DFT results

a (11-20)-oriented ordered Ga0.5Al0.5P0.5Sb0.5 surface in No. 156 (12.3 Å slab) was studied in SCAN, where its ionization potential (IP) equals 4.92 eV. Within GGA-PBE, a (0001) film of SiO2 (about 7 Å thick) is found to have an ionization potential (IP) of 8.45 eV. The (11-20) surface of HgMgTe2 in R3m (6.9 Å film) was studied in r²SCAN, where its ionization potential (IP) equals 5.47 eV. Within optB88-vdW, an atomically thin sheet of ordered Hf0.75Zr0.25S0.5SeTe0.5 is found to have an ionization potential (IP) of 5.26 eV. a (11-20)-oriented ordered CaCl1.5Br0.5 surface in No. 187 (7.1 Å slab) was studied in PBE+D3(BJ), where its ionization potential (IP) equals 6.14 eV. Within r2SCAN+D3(BJ), an atomically thin sheet of ordered W0.5Mo0.5SSe in No. 6 (N = 2 layers) is found to have an ionization potential (IP) of 5.36 eV. The (100) surface of In5P3Bi2 in I-4m2 (4.4 Å film) was studied in r²SCAN, where its ionization potential (IP) equals 4.48 eV. Within GGA-PBEsol, a (010)-oriented ordered GeS0.2Te0.8 surface in No. 8 (6.1 Å slab) is found to have an ionization potential (IP) of 4.72 eV. Within PBEsol+D3(BJ), the (11-20) surface of InAl2P3 in P3m1 (4.0 Å film) is found to have an ionization potential (IP) of 5.79 eV. Within DFT-LDA, the (111) surface of vacancy-ordered double perovskite Rb2TeCl6 in Fm-3m (6.1 Å film) is found to have an ionization potential (IP) of 6.35 eV. The (010) surface of TiO2 in Pnma (9.2 Å film) was studied in RPBE+U, where its ionization potential (IP) equals 7.13 eV. Experiment gives TiO2 (anatase, I41/amd) an ionisation energy of 7.3 eV (valence band maximum relative to vacuum). The (11-20) surface of SnSi2Ge3 in P3m1 (8.1 Å film, hydrogen-capped) was studied in WC, where its ionization potential (IP) equals 4.50 eV.